DFT results

Q: What does TASK give for a V_O–2H complex near the Al2O3/In0.5Ga0.5As(110) interface (within the amorphous Al2O3 network, 0.3 Å beyond interface 1, where the upper (110) surface of In0.5Ga0.5As joins it) (remark: one site in one model; one charge is only metastable; the same calculation in HSE06 missed its lab check)?
A: The E_t − E_v (+1/0), In0.5Ga0.5As is -0.18 eV.